Computed values

## LiNb2Se4 in P-3m1, trigonal
linear response in PBEsol results
electron-phonon coupling λ: 0.58

## Pd2BiSb in P-6m2
linear response in PBEsol results
electron-phonon coupling λ: 0.51

## ScZrN2 in P4/mmm, tetragonal
linear response in PBEsol results
electron-phonon coupling λ: 0.39

## LiBe2P2 in P-3m1
linear response in PBEsol results
electron-phonon coupling λ: 0.70